Calculated properties

gaseous Ir(PMe3) (name: (trimethylphosphine)iridium) was studied in r2SCAN-D4//ωB97X-D3(BJ) (remark: not checked against measurements), where its vertical ionisation energy (VIE) equals 6.79 eV and its IP_ad equals 6.65 eV.

Within B2GP-PLYP-D3(BJ)//ωB97X-D3(BJ), gaseous TaCl5(AsH3) (name: (arsine)pentachlorotantalum) (remark: not checked against measurements) is found to have a vertical ionisation energy (VIE) of 10.31 eV, a vertical first electron affinity of 1.98 eV, an EA (adiabatic) of 2.30 eV and an E(neutral) − E(anion) at the anion's equilibrium geometry of 2.61 eV.

Within PBE0-D3(BJ)//ωB97X-D3(BJ), gaseous WCp (name: (cyclopentadienyl)tungsten) (remark: not checked against measurements; a ground state's spin is unsure; a structure keeps a stray imaginary mode) is found to have a vertical ionisation energy (VIE) of 6.18 eV, a vertical first electron affinity of 0.64 eV and an EA (adiabatic) of 0.68 eV.

gaseous PH2(NEt2) (name: (diethylamino)phosphine) was studied in B2GP-PLYP-D3(BJ)//ωB97X-D3(BJ) (remark: not checked against measurements), where its vertical ionisation energy (VIE) equals 8.45 eV and its IP_ad equals 7.54 eV.

Within CCSD(T)//ωB97X-D3(BJ), gaseous InMe (name: methylindium) (remark: not checked against measurements) is found to have a vertical ionisation energy (VIE) of 7.60 eV and an IP_ad of 7.42 eV.

gaseous Sb(SiH3)2 (name: bis(silyl)antimony) was studied in PBE0-D3(BJ)//ωB97X-D3(BJ) (remark: not checked against measurements), where its vertical ionisation energy (VIE) equals 8.23 eV, its IP_ad equals 8.02 eV, its vertical first electron affinity equals 1.85 eV, its EA (adiabatic) equals 2.02 eV and its E(neutral) − E(anion) at the anion's equilibrium geometry equals 2.15 eV.

Within ωB97M-V//ωB97X-D3(BJ), gaseous SnH(NH2)3 (name: triamidohydridotin) (remark: not checked against measurements) is found to have a vertical ionisation energy (VIE) of 9.17 eV and an IP_ad of 8.45 eV.

gaseous MgS (name: magnesium monosulfide) was studied in PBE0-D3(BJ)//ωB97X-D3(BJ) (remark: not checked against measurements), where its vertical ionisation energy (VIE) equals 7.72 eV, its IP_ad equals 7.62 eV, its vertical first electron affinity equals 2.11 eV, its EA (adiabatic) equals 2.18 eV and its E(neutral) − E(anion) at the anion's equilibrium geometry equals 2.19 eV.